compound  symmetry  system  theory  remark  result  observed
ordered PbS0.5Se0.5  Imma  -  DFT-PBE  -  harmonic average of the effective mass of holes over crystal directions 0.128 m₀; energy relative to the ordered Pmm2 structure -3.073 meV/atom  -
Al3GaP3As  Cm  +2% biaxial strain in the (001) plane, other dimensions held  GLLB-SC  -  harmonic average of the effective mass of holes over crystal directions 0.309 m₀  -
Ti2ZrBa3O9  Cmm2  -0.8% biaxial strain in the (100) plane  DFT-PBEsol  doubtful  harmonic average of the effective mass of holes over crystal directions 1.159 m₀  -
Hf2N2O  C2/c  -2% biaxial strain in the (001) plane  DFT-r2SCAN  doubtful  harmonic average of the effective mass of holes over crystal directions 0.732 m₀  -
In2AgLiS4  I-4  -  DFT-PBEsol  -  harmonic average of the effective mass of holes over crystal directions 0.451 m₀  -
TiSi3O8  C2/m  on the lattice of GeSi3O8  DFT-PBEsol  -  harmonic average of the effective mass of holes over crystal directions 1.439 m₀  -
cubic AlLaO3  -  +3% biaxial strain in the (111) plane  DFT-PBEsol  -  harmonic average of the effective mass of holes over crystal directions 0.883 m₀; strain energy 26.87 meV/atom; half-trace of the in-plane stress tensor (compression negative) 12.57 GPa  -
CdSnO2  P4mm  at 6 GPa  DFT-PBE  doubtful: the gap is so narrow that the bands may be inverted  harmonic average of the effective mass of holes over crystal directions 0.538 m₀  -
rutile (TiO2)  -  +3% biaxial strain in the (001) plane  GFN1-xTB (tight binding)  -  harmonic average of the effective mass of holes over crystal directions 0.901 m₀; strain energy 10.97 meV/atom; half-trace of the in-plane stress tensor (compression negative) 5.912 GPa  unstrained TiO2 (anatase, I41/amd): hole mass 0.8 m_e
AlScO3  R3c  -1% uniaxial strain along [1-100]  DFT-PBEsol  -  harmonic average of the effective mass of holes over crystal directions 1.095 m₀; strain energy 0.873 meV/atom; uniaxial tensile stress (negative in compression) -2.878 GPa  -
LuF3  P-3c1  +1.2% uniaxial strain along [0001]  DFT-PBEsol  -  harmonic average of the effective mass of holes over crystal directions 2.857 m₀; uniaxial tensile stress (negative in compression) 2.647 GPa  -
AgYCs2F6  Fm-3m  -  AM05  -  harmonic average of the effective mass of holes over crystal directions 2.455 m₀  -
Ba2ZrTiO6  Amm2  +1% uniaxial strain along [100], other dimensions held  LDA+U  -  harmonic average of the effective mass of holes over crystal directions 1.348 m₀  -
W2CuLi2O8  P-1  +3% uniaxial strain along [100], other dimensions held  revPBE  doubtful  harmonic average of the effective mass of holes over crystal directions 1.600 m₀  -
VCd2AsO7  C2/m  C2/m order with 100% unlike pairs  DFT (LDA)  -  harmonic average of the effective mass of holes over crystal directions 1.988 m₀; energy relative to the ordered Cm structure 0.331 meV/atom  -
Ga6N5P  P-6m2  -  PBE+D3(BJ)  doubtful: the gap is so narrow that the bands may be inverted  harmonic average of the effective mass of holes over crystal directions 0.313 m₀  -
MoPb2O5  C2/m  -2% uniaxial strain along [010]  DFT-r2SCAN  -  harmonic average of the effective mass of holes over crystal directions 1.813 m₀; strain energy 1.635 meV/atom; uniaxial tensile stress (negative in compression) -1.349 GPa  -
4H-SiC  P63mc  +2% biaxial strain in the (11-20) plane  WC  -  harmonic average of the effective mass of holes over crystal directions 0.652 m₀  unstrained SiC (4H, P63mc): hole mass 1 m_e (300 K)
BaHfN2  R3m  -  DFT-PBEsol  doubtful  harmonic average of the effective mass of holes over crystal directions 1.487 m₀  -
Ti5SiN8  I-4  -  GLLB-SC  doubtful  harmonic average of the effective mass of holes over crystal directions 1.678 m₀  -
ordered In0.75Ga0.25Te  -  free-standing 2D crystal, +4.5% biaxial strain in its plane  TPSS  doubtful  harmonic average of the effective mass of holes over crystal directions 1.086 m₀  -
AlSe  C2/m  -  r2SCAN+D3(BJ)  -  harmonic average of the effective mass of holes over crystal directions 0.464 m₀  -
Al3P2As  Cm  -  DFT (LDA)  -  harmonic average of the effective mass of holes over crystal directions 0.412 m₀  -
alpha-LiH2N  I-4  at 4 GPa  DFT-PBEsol  doubtful  harmonic average of the effective mass of holes over crystal directions 3.433 m₀  -